First-principles data

## Mn0.25Co0.75Pt3 in Pm-3m, random alloy
r2SCAN results
average nearest-neighbor distance d(Mn–Pt): 2.76 angstrom
average nearest-neighbor distance d(Co–Pt): 2.74 angstrom

## Gd0.5Y1.5BiO2 in I4/mmm, #139, random alloy
r2SCAN results
average nearest-neighbor distance d(Gd–O): 2.26 angstrom
average nearest-neighbor distance d(Y–O): 2.23 angstrom

## Ta0.5Ho0.5B2 in P6/mmm, #191, random alloy
r2SCAN results
average nearest-neighbor distance d(Ta–B): 2.52 angstrom
average nearest-neighbor distance d(Ho–B): 2.57 angstrom

## Zr0.25Lu0.75Ge2 in Cmcm, random alloy
r2SCAN results
average nearest-neighbor distance d(Zr–Ge): 2.94 angstrom
average nearest-neighbor distance d(Lu–Ge): 2.97 angstrom

## AgGa0.633Al0.367O2 in R-3m, #166, random alloy
r2SCAN results
average nearest-neighbor distance d(Ga–O): 1.99 angstrom
average nearest-neighbor distance d(Al–O): 1.93 angstrom

## BaRu0.5Cr1.5As2 in I4/mmm, random alloy
r2SCAN results
average nearest-neighbor distance d(Ru–As): 2.44 angstrom
average nearest-neighbor distance d(Cr–As): 2.52 angstrom

## NbSeS in P63/mmc, #194, random alloy
r2SCAN+rVV10 results
average nearest-neighbor distance d(Nb–Se): 2.61 angstrom
average nearest-neighbor distance d(Nb–S): 2.48 angstrom

## YMg0.5Au0.5 in Pm-3m, #221, random alloy
r2SCAN results
average nearest-neighbor distance d(Y–Mg): 3.25 angstrom
average nearest-neighbor distance d(Y–Au): 3.15 angstrom

## Cd0.486Mg0.514Te in F-43m, #216, random alloy
r2SCAN+rVV10 results
average nearest-neighbor distance d(Cd–Te): 2.82 angstrom
average nearest-neighbor distance d(Mg–Te): 2.79 angstrom

## Sn0.738Zr0.262O2 in P42/mnm, #136, random alloy
r2SCAN results
average nearest-neighbor distance d(Sn–O): 2.07 angstrom
average nearest-neighbor distance d(Zr–O): 2.10 angstrom

## Fe0.75Zr0.25Pt3 in Pm-3m, #221, random alloy
r2SCAN results
average nearest-neighbor distance d(Fe–Pt): 2.76 angstrom
average nearest-neighbor distance d(Zr–Pt): 2.80 angstrom

## Cu3AsS2Se2 in I-42m, #121, random alloy
r2SCAN results
average nearest-neighbor distance d(Cu–S): 2.27 angstrom
average nearest-neighbor distance d(Cu–Se): 2.40 angstrom
average nearest-neighbor distance d(As–S): 2.30 angstrom
average nearest-neighbor distance d(As–Se): 2.42 angstrom